r²SCAN on r²SCAN+rVV10 geometries run on clean NiAl(110), surface Ni atom (bonded to 6 Al and 4 Ni, and to Al of the adsorbate; 0.2 Å below the adsorbate-free surface's top heavy atom) beside intact adsorbed AlMe2Cl, coverage 1.08 per nm² finished: net Bader charge of the nickel atom in the ground state = -2.23 e, Bader charge on Ni in the core-hole state, including the charge of the hole = -1.45 e
r²SCAN+rVV10 run on bare NiSi(010), in the setting Pnma, whose b is the shortest axis, surface Ni atom (bonded to 4 Si, and to C and Al of the adsorbate; 0.3 Å above the adsorbate-free surface's top heavy atom) beside intact adsorbed AlMe2Cl, coverage 0.89 per nm² (remark: the thin slab distorts; the surface is metastable, as it has a lower form; at best metastable, as a reacted form is lower) finished: shortest Ni-Si bond distance = 2.26 Å, d_max(Ni–Si) = 2.37 Å, r(Ni_surf–C_ads) = 2.23 Å, r(Ni_surf–Al_ads) = 2.44 Å
r2SCAN run on polar orthorhombic (Pca21) Hf0.5Zr0.5O2 with Ga on 6.25% of the cation sites and F on 3.12% of the anion sites, stress-free, one quasi-random Hf15Zr15Ga2O62F2 cell, single domain, axis 1 the long one and 3 along the polarization as counted from fluorite (remark: not checked against measurements) finished: piezoelectric coefficient e33 = -1.47 C m⁻², piezoelectric coefficient e31 = -2.38 C m⁻², piezoelectric coefficient e32 = -1.69 C m⁻², piezoelectric coefficient e15 = -0.51 C m⁻², piezoelectric coefficient e24 = 0.73 C m⁻²
RPBE ΔSCF on r²SCAN+rVV10 geometries run on clean Ru(0001), N atom (bonded to 3 C, and to Ru of the surface) of intact adsorbed NEt3, coverage 0.99 per nm² (remark: its lab check passed, but had no case like this) finished: N 1s binding energy (referenced to the Fermi level, calibrated to one measured line) = 399.89 eV
LC-ωPBE-D3(BJ)/SMD//B3LYP-D4 with no outer waters run on complex formation equilibrium [Ga(H2O)6]³⁺ + C3H2O4²⁻ ⇄ [Ga(C3H2O4)(H2O)4]⁺ + 2 H2O in aqueous medium, ligand, in any protonation state: malonate (remark: the same calculation in ωB97M-V/SMD missed its lab check; the method's mean absolute error on like measurements is 8.8 log units) finished: common logarithm of the equilibrium binding constant at 25 °C = 25.3
HSE06 run on monoclinic ZrO2 (P21/c), C on O's site, charge +3, spin 1/2, on the O site with 3 Zr at a mean 2.09 Å, about C1 symmetry, nucleus: O with 4 Zr at 2.14 to 2.32 Å, 2.56 Å from the atom with the most spin finished: Np↑ − Np↓ in the atom's PAW sphere = 0.011 electrons
r²SCAN+rVV10 run on (101) surface of α-cristobalite SiO2 with a single-silanol density of 4.9 nm⁻², etch step (*O)SnF3 + HF(g) + H2O(g) → *OH + H2O(g) + SnF4(g) (HF breaking the last Sn-O back bond, with H2O as the proton's relay; once the site has reacted with 2 HF; Sn in place of the reacting Si atom; the site also has a dative bond to *OH), 1.63 nm² cell (remark: this method missed its lab check on barriers; a barrierless path may exist; a better way to the gas may need less; a higher saddle may lie on the way; a lower adsorbed state, with the proton already passed, may exist; a proton is already shared or passed in the adsorbed state; other bonds change too; the saddle covers only a later part of the step) finished: largest forward energy span between any two states of the reaction profile, including desorption = 2.96 eV
ωB97M-V//ωB97X-D3(BJ) run on gaseous Ga(C5Me5)Me2, name: dimethyl(pentamethylcyclopentadienyl)gallium finished: C 2p weight in the hole orbital created by vertical ionization = 84 %, H 1s weight in the hole orbital created by vertical ionization = 9 %, root-mean-square radius of the orbital emptied on vertical ionisation = 2.1 Å
r2SCAN run on GaInO4Zn (P2/m, #10), (Sn_Ga–V_O) defect complex, with its cations ordered, on the O site with 1 Ga + 3 In neighbours at a mean 2.15 Å, net spin 0 μB at charge +3 and 1 μB at charge +2, in a metastable form at charge +2 (remark: one charge is never the lowest (negative U); the pair isn't bound at some charges; one vibration describes it poorly; from an extrapolated curve; such barriers missed their lab check, and real ones can be far lower) finished: classical e⁻ capture barrier (CCD curve crossing, q_initial = +3) = 0.00 eV, non-radiative electron-capture barrier by Marcus theory, starting from charge state +3 = 0.00 eV, Marcus-theory energy barrier to hole capture, initial charge +2 = 0.08 eV
TASK run on P≡C3 in place of •Si≡C3 near the {0001} 4H-SiC–SiO2 interface, 0.8 Å into the 4H-SiC from interface 1, the Si face, (0001), of 4H-SiC against SiO2 (remark: one site in one model; shallow levels aren't counted) finished: lowest-formation-energy charge state with the Fermi level at the valence band edge of 4H-SiC = 1 e, most stable charge state when EF lies at the CBM of 4H-SiC = 0.00 e
HSE06-D3(BJ)//r²SCAN+rVV10 run on H-covered 4H-SiC(0001), reaction H* + H* → H2(g) (recombinative desorption) at two neighbouring top atoms (Si-H and Si-H), 0.98 nm² cell (remark: not checked against measurements; a structure isn't fully relaxed; its electronic state is in doubt) finished: reaction energy ΔE before by-product desorption, products adsorbed = 3.31 eV, energy required to desorb the gaseous product = 0.06 eV
r²SCAN+rVV10 run on short-circuited WN(0001)/AlN(0001)/WN(0001) capacitor with a wurtzite film and N-terminated electrodes, 8 cation planes thick, NiAs-type WN strained to fit the film, abrupt single-domain model (remark: not checked against measurements) finished: minor principal strain imposed on the electrode to fit the film (positive in tension) = -3.2 %, upper principal value of the electrode's lattice-mismatch strain when fitted to the film (positive if stretched) = -3.2 %